Calculated properties

Q: What does revPBE0 give for rhombohedral AgK2Rb3Sb2 (R-3m, no. 166)?
A: The elastic stiffness c44 is 3.57 GPa, the ν_VRH is 0.292, the polycrystalline longitudinal elastic wave velocity v_l is 2.569 km/s, the S-wave velocity of the polycrystalline material is 1.392 km/s and the Debye temperature Θ_D from the average sound velocity is 133.5 K.